First-principles data

* (101) surface of α-cristobalite SiO2 with 4.9 Q³ silanols/nm², band of the O-H stretch of weakly hydrogen-bonded OH bonded to Hf (one mode per cell) at the reacting site before the step O-Hf(C5H5)(OH)2* + H2O → O-Hf(OH)3* + CpH (earlier: HfCp(NMe2)3 binds at O-H and loses NMe2 as HNMe2, then H2O replaces the grafted group's NMe2 with OH, releasing HNMe2 (twice)), computational cell 1.6 nm² in area: PBEsol (remark: not checked against measurements) absolute IR intensity A per cell (E-field perpendicular to the surface) 65 km/mol
* pristine Mo(110) slab, band of the C-H stretch of CH3 bonded to three Mo (the lower in wavenumber of 2 such; one mode per cell) at the reacting site after the step Pt(MeCp)Me3 → Pt(MeCp)Me2* + Me*, computational cell 1.1 nm² in area: r²SCAN+rVV10 (remark: not checked against measurements; other bonds also changed, which the equation doesn't show; the product may have lower forms) absolute IR intensity A per cell (E-field perpendicular to the surface) 0.2 km/mol
* amorphous InGaZnO4 surface with 6.9 OH groups per nm², band of the bend of OH bonded to Ga and In (the lower in wavenumber of 2 such; one mode per cell) at the reacting site before the step O-AlCl2* + H2O → O-AlCl(OH)* + HCl (earlier: AlCl3 monomer binds at O-H and loses Cl as HCl), computational cell 1.2 nm² in area: PBEsol (remark: not checked against measurements; one small patch, and a learned potential made the glass; rough, from few k-points) total in-plane IR intensity per cell (both components added) 73 km/mol
* pristine Ru(0001) slab, band of the torsion of CH3 bonded to three Ru (mixed with the rock of CH3 bonded to three Ru; 3 modes per cell) at the reacting site after the step AlMe2* → AlMe* + Me* (earlier: AlMe3 monomer dissociates at its bond to Me), computational cell 1.0 nm² in area: rev-vdW-DF2 (remark: not checked against measurements; one Me had left the Al atom beforehand, which the equation doesn't show; the product may have lower forms) absolute IR intensity A per cell (E-field perpendicular to the surface) 0.0 km/mol
* β-Si3N4(0001) with 6.0 NH2 and 6.0 NH per nm², band of the Si-N stretch of NH bonded to Hf and Si (mixed with the motion of the slab's own bonds; twist of NH2 bonded to Hf and Si; 2 modes per cell) at the reacting site before the step N-Hf(NH2)(NMe2)2* + NH3 → N-Hf(NH2)2(NMe2)* + HNMe2 (earlier: Hf(NMe2)4 binds at N-H and loses NMe2 as HNMe2, then NH3 replaces the grafted group's NMe2 with NH2, releasing HNMe2), 1.5 nm² cell: PBEsol (remark: not checked against measurements) absolute IR intensity A per cell (E-field perpendicular to the surface) 60 km/mol
* pristine Rh(111) slab, band of the up-and-down vibration of H bonded to three Rh (mixed with the in-plane vibration of H bonded to three Rh; 3 modes per cell) at the reacting site before the step SiH3* → SiH2* + H* (earlier: SiH4 dissociates at its bond to H), computational cell 1.0 nm² in area: rev-vdW-DF2 (remark: not checked against measurements; two H had left the Si atom beforehand, which the equation doesn't show) absolute IR intensity A per cell (E-field perpendicular to the surface) 0.0 km/mol
* H-terminated Si(100)-(2×1) (one H per dimer atom), band of the antisymmetric N-C stretch of CH3 bonded to N (mixed with the rock of CH3 bonded to N; one mode per cell) at the reacting site after the step Si-H* + Mo(NtBu)2(NMe2)2 → Si-Mo(NtBu)2(NMe2)* + HNMe2, computational cell 1.2 nm² in area: PBEsol (remark: not checked against measurements; the product may have lower forms; rough, from few k-points) total in-plane IR intensity per cell (both components added) 0.1 km/mol
* hydroxylated α-Al2O3(0001) surface with 15.3 bridging OH groups per nm², band of the Al-O stretch of OH bonded to two Al (mixed with the antisymmetric Si-C stretch of CH3 bonded to Si; 2 modes per cell) at the reacting site before the step O-H* + O-SiMe2(NMe2)* → (O)2SiMe2* + HNMe2 (earlier: SiMe2(NMe2)2 binds at O-H and loses NMe2 as HNMe2), computational cell 1.4 nm² in area: r²SCAN+rVV10 (remark: not checked against measurements) absolute IR intensity A per cell (E-field perpendicular to the surface) 27 km/mol
* amorphous HfO2 surface with 6.7 OH groups per nm², band of the bend of OH bonded to two Hf (mixed with the symmetric Hf-O stretch of OH bonded to two Hf; the 7th highest in wavenumber of 7 such; one mode per cell) at the reacting site after the step O-HfCl3* + H2O → O-HfCl2(OH)* + HCl (earlier: HfCl4 binds at O-H and loses Cl as HCl), computational cell 1.2 nm² in area: rev-vdW-DF2 (remark: not checked against measurements; one small patch, and a learned potential made the glass; the product may have lower forms) absolute IR intensity A per cell (E-field perpendicular to the surface) 0.6 km/mol
* (-111) facet of monoclinic ZrO2 hydroxylated to 4.5 bridging OH sites per nm², band of the O-H stretch of OH bonded to Hf and two Zr (one mode per cell) at the reacting site after the step O-HfCl3* + H2O → O-HfCl2(OH)* + HCl (earlier: HfCl4 binds at O-H and loses Cl as HCl), computational cell 1.3 nm² in area: PBEsol (remark: not checked against measurements; the product may have lower forms; rough, from few k-points) total in-plane IR intensity per cell (both components added) 10 km/mol
* NH2/H-terminated AlN(10-10) (one NH2 on each surface Al, one H on each surface N), band of the twist of NH2 bonded to Al and Hf (mixed with the wag of NH2 bonded to Al and Hf; one mode per cell) at the reacting site before the step N-H* + N-Hf(NH2)3* → (N)2Hf(NH2)2* + NH3 (earlier: HfCl4 binds at N-H and loses Cl as HCl, then NH3 replaces the grafted group's Cl with NH2, releasing HCl (three times)), computational cell 0.9 nm² in area: r²SCAN+rVV10 (remark: not checked against measurements) absolute IR intensity A per cell (E-field perpendicular to the surface) 27 km/mol